| crystal | system | method | remark | shortest S–Cu interatomic distance [Å] | Bader charge of the S solute [e] | volume of the S solute's Voronoi cell [Å3] |
|---|---|---|---|---|---|---|
| S_i at the fcc Cu asymmetric Σ75 (3 -4 0)/(2 -11 10) GB (52.2° misorientation) | MLIP stability rank 57/62 (rank 1 most stable), solute coverage 1.04 atoms/nm² | r2SCAN | it moved off that site as it relaxed; may depend on the cell's size | 2.27 | -0.81 | 12.1 |